First-principles data

With G0W0@ωB97X-D3(BJ)//ωB97X-D3(BJ), we obtain for gaseous MoOCl(NH2) (name: amidochlorooxomolybdenum) (remark: not checked against measurements; a ground state's spin is unsure) a binding energy of occupied level 7 (counted from the highest, with levels of like energy grouped) of 11.6 eV, a binding energy of occupied level 8 (counted from the highest, with levels of like energy grouped) of 12.2 eV, a binding energy of occupied level 9 (counted from the highest, with levels of like energy grouped) of 13.5 eV, a binding energy of occupied level 10 (counted from the highest, with levels of like energy grouped) of 13.6 eV, a binding energy of occupied level 11 (counted from the highest, with levels of like energy grouped) of 14.0 eV and a binding energy of occupied level 12 (counted from the highest, with levels of like energy grouped) of 14.9 eV. With G0W0@ωB97X-D3(BJ)//ωB97X-D3(BJ), we obtain for gaseous Rh(Me-amd)(C2H4) (name: (N,N'-dimethylacetamidinato)(ethylene)rhodium) (remark: not checked against measurements) a binding energy of occupied level 7 (counted from the highest, with levels of like energy grouped) of 11.5 eV, a binding energy of occupied level 8 (counted from the highest, with levels of like energy grouped) of 11.9 eV, a binding energy of occupied level 9 (counted from the highest, with levels of like energy grouped) of 12.3 eV, a binding energy of occupied level 10 (counted from the highest, with levels of like energy grouped) of 13.5 eV, a binding energy of occupied level 11 (counted from the highest, with levels of like energy grouped) of 14.1 eV and a binding energy of occupied level 12 (counted from the highest, with levels of like energy grouped) of 14.4 eV.